DFT results

| compound | space group | system | theory | remark | result |
|---|---|---|---|---|---|
| K2TeI6 | P2_1/c | V_K | r2SCAN+rVV10 with HSE06 band edges | further charges may be stable | emission width at 300 K (electron capture at charge 0) 0.53 eV |
| baddeleyite (ZrO2) | - | (F_O + Mg_Zr) complex | r2SCAN | - | binding energy (positive if they attract) (F_O(+1) + Mg_Zr(-2) → F_O–Mg_Zr(-1)) 0.88 eV |
| PdAs2O6 | P-31m | (0001) surface, ending in half a plane of Pd over 3 O | r2SCAN | - | empty surface states below conduction bottom 1.06 eV; tensile surface stress averaged over directions -1.2 N/m |
| Sb8Se3S9 | P-1 | V_S, 2i site, fractional coordinates 0.48, 0.81, 0.21, growth regime where this defect forms most readily | r2SCAN+rVV10 with HSE06 band edges | further charges may be stable | formation energy with Fermi level in mid gap 0.80 eV |
| Ti2SnO6 | P-31m | Fe_Sn | r2SCAN with HSE06 band edges | further charges may be stable | zero phonon line (electron capture at charge +4) 2.52 eV; relaxation energy (electron capture at charge +4) 0.71 eV; mean phonon energy (electron capture at charge +4) 43 meV; lower bound on the Huang Rhys factor (electron capture at charge +4) 16.4; classical barrier to nonradiative capture (electron capture at charge +4) 1.16 eV; emission peak if radiative (electron capture at charge +4) 1.81 eV |
| In2AlP3 | I-4m2 | (116) surface, ending in In2AlP3 over In2AlP3 | r2SCAN | - | surface energy 0.8 J/m2 |
| Bi3SbSe3 | P21/m | (10-1) surface, ending in Bi over Sb | r2SCAN+rVV10 | - | tensile surface stress averaged over directions 0.4 N/m |
| CoF2(100) | P4_2/mnm | F termination above Co | r2SCAN+U | - | tensile surface stress averaged over directions 1.2 N/m |